Calculated properties

Compound, Symmetry, System, Functional, Remark, Result, experimental value
Fe3Al2B2, Cmmm, "(100) surface, 4.3 Å film", DFT (PBEsol), -, work function Φ 4.51 eV, -
ZrAg2In, P4mm, "neutral Zr-on-Ag antisite (12-fold site), 32-atom cell", r2SCAN meta-GGA, -, average DOS within approximately ±0.4 eV of the Fermi level 0.592 states/eV per atom, -
Fe2Ir3, R-3m, "(10-11) surface, 9.2 Å film", DFT (PBEsol), -, average DOS within approximately ±0.2 eV of the Fermi level 1.249 states/eV per atom; spin polarisation in the vicinity of the Fermi level -1.03 %; highest spin magnetic moment among all atomic sites 2.728 μ_B, -
monoclinic Sr2ZnGeN(010) slab, P21/m, 3.8 Å film, HISS, doubtful: it includes the strain energy of another functional's geometry, E_surf 0.64 J/m^2, -
orthorhombic Be4ZnCd3S2Te6, Fmm2, -, r2SCAN meta-GGA, -, electron effective mass m* 0.22 m_0, -
monoclinic YAgSSe(100) slab, P21, 12.5 Å film, r2SCAN meta-GGA, -, ionisation energy 5.41 eV, -
La3RuSn, -, "(010) slab, about 7 Å thick (on the ordered crystal's own axes), with Lu for the outermost La", DFT (PBEsol), -, average DOS within approximately ±0.2 eV of the Fermi level 1.099 states/eV per atom, -
cubic LaPt4In, F-43m, -, MACE-MPA-0 (machine-learned potential), -, mean atomic volume 19.4 A^3/atom, -
LaAu2, -, "(110) film, about 8 Å thick, with Pt for the outermost Au", HSE06 hybrid DFT, -, calculated band-gap energy 0.00 eV, -
orthorhombic Mg4La2PtCu, Amm2, -, PET-OMAD-S (machine-learned potential), -, incompressibility 54 GPa, -
YbCuBi, P63mc, -, r²SCAN+D4, -, formation enthalpy -0.55 eV/atom, -
trigonal HfNbSnS6, P312, "2D slab, 1 layer", r²SCAN+D3(BJ), -, formation enthalpy -1.09 eV/atom, -
ScCu4P2, -, "(11-20) film, about 8 Å thick (on the ordered crystal's own axes), with Co for the outermost Cu", HSE12, -, magnetic moment per atom 0.54 μ_B/atom, -
orthorhombic La2FeGa10, Fmmm, -, DFT (PBEsol), not the ground state, lattice constant a 6.004 Å; b-axis lattice constant 6.049 Å; c-axis length 26.62 Å, -
monoclinic TaW3S4Se4, Cm, "antimony atom occupying a selenium lattice site (site 1 of 4), 25% Sb", OFR2, -, average DOS within approximately ±0.4 eV of the Fermi level 0.248 states/eV per atom, -
pyrite-type PbO2(110) slab, Pa-3, 3.8 Å film, HSE12s, -, calculated band-gap energy 2.06 eV, "bulk PbO2 (β, P42/mnm): optical gap 1.7 eV"
monoclinic KAuI4, P21/c, -, vdW-DF-cx, -, calculated minimum direct band gap 0.290 eV, -
HfSnPtSe6, -, 2D slab, DFT (PBEsol), -, ionisation energy 5.69 eV, -
Hf2RhZn, -, "(110) slab, about 9 Å thick, with Au for the outermost Rh", DFT (PBEsol), -, average DOS within approximately ±0.2 eV of the Fermi level 0.986 states/eV per atom, -
monoclinic W2VSe6, Cm, -, r²SCAN+D3(BJ), -, mean bond length at the W site for 6-fold coordination 2.526 Å, -
orthorhombic Y2Zn3Ge, Fmmm, "neutral vacant germanium site, 36-atom cell", optPBE-vdW, -, average DOS within approximately ±0.4 eV of the Fermi level 0.597 states/eV per atom, -
Cs2MgFeC6N6, Fm-3m, "neutral Xe interstitial, 32-atom cell, from the pure elements", PET-OMat-S (machine-learned potential), -, ΔEf 3.22 eV, -
tetragonal Hf4Ir3Cu, I4/mmm, -, DFT-LDA, -, formation enthalpy -0.77 eV/atom, -
monoclinic Pd4Au3Sn2(100) slab, C2/m, 8.4 Å film, DFT (PBEsol), -, work function Φ 4.68 eV, -
SrTaNO2, Pm, "neutral Ta vacancy (next to 3 N and 3 O), 30-atom cell, from the pure elements", BLYP, doubtful: it includes the strain energy of another functional's geometry, ΔEf 7.75 eV, -
orthorhombic Sr4CdInSn2, Pmm2, -, PET-OMAD-S (machine-learned potential), -, mean atomic volume 33.9 A^3/atom, -
tetragonal NiIn2Te4, I-4, -, HSE06 hybrid DFT, -, average DOS within approximately ±0.4 eV of the Fermi level 0.569 states/eV per atom, -
hexagonal NbN, P-62m, "neutral nitrogen self-interstitial, 36-atom cell, N-rich", mBEEF, doubtful: it includes the strain energy of another functional's geometry, ΔEf 0.99 eV, -
RaCuB2O5, C2, -, RS-DDH, -, calculated E_gap (HOMO-LUMO) 4.575 eV; highest spin magnetic moment among all atomic sites 0.741 μ_B, -
tetragonal Mo3Pt2Cu3, P-4m2, "neutral vacant copper site (next to 4 Cu, 4 Mo and 4 Pt), 32-atom cell, from the pure elements", BLYP, doubtful: it includes the strain energy of another functional's geometry, ΔEf 0.55 eV, -
triclinic Ag3Br2Cl2(100) slab, P-1, 7.8 Å film, vdW-DF2, -, ionisation energy 6.69 eV, -
monoclinic Ba12Sr10CaMg, C2/m, -, r2SCAN meta-GGA, -, mean atomic volume 58.7 A^3/atom, -